[r2SCAN meta-GGA] CrAgKO4 (No. 11): volume per atom = 16.5 Å^3/atom
[HSE06 hybrid DFT] C10H14Cl2N4OZn (No. 2): computed electronic band gap = 4.76 eV
[r2SCAN meta-GGA] PdIrLaSb2 (No. 129): per-atom electron population of the occupied Pd(4d) states = 9.4, mean energy of the filled palladium 4d states measured from the Fermi level = -3.13 eV, per-atom electron population of the occupied Sb(5s) states = 1.5, mean energy of the filled antimony 5s states measured from the Fermi level = -10.19 eV, per-atom electron population of the occupied Sb(5p) states = 3.3, mean energy of the filled antimony 5p states measured from the Fermi level = -3.84 eV
[r2SCAN meta-GGA] Ni2LaSi (No. 194): modulus of rigidity = 35.0 GPa, Young's modulus = 95.0 GPa, Poisson ratio = 0.36, ρ = 6.76 g/cm³, hydrostatic bulk modulus = 110 GPa, universal anisotropic index = 2.4
[r2SCAN meta-GGA] CuPd6Sc (No. 123): Sc 3d PDOS at E_F (states/eV/Sc atom) = 0.33, Pd 4d PDOS at E_F (states/eV/Pd atom) = 0.90, Cu 3d PDOS at E_F (states/eV/Cu atom) = 0.23
[r²SCAN+rVV10] Al3H7S (No. 156): S quadrupolar coupling magnitude = 3.71 MHz, highest-frequency S NQR line = 1.86 MHz
[r2SCAN meta-GGA] SnPbSr2Li4 (No. 25): reflectance dip wavelength = 410 nm, dip reflectivity R_dip = 46 %
[r2SCAN meta-GGA] Mg4YLa3 (No. 123): ε_2 at 0.5 eV excluding the intraband (Drude) term = 51, ε_2 at 0.75 eV excluding the intraband (Drude) term = 31, ε_2 at 1 eV excluding the intraband (Drude) term = 34, ε_2 at 1.25 eV excluding the intraband (Drude) term = 36, ε_2 at 1.5 eV excluding the intraband (Drude) term = 27, ε_2 at 2 eV excluding the intraband (Drude) term = 17